DFT results

- Ti diffusion along the Σ5 (001) twist grain boundary in fcc Al: RPBE (remark: the same calculation in r2SCAN missed its lab check) migration barrier of the pair of substitutional Ti and a vacancy on Al sites (along [-130]) 1.20 eV, migration barrier of the Ti interstitial or interstitialcy (along [310]) 0.93 eV, migration barrier of the Ti interstitial or interstitialcy (along [-130]) 0.95 eV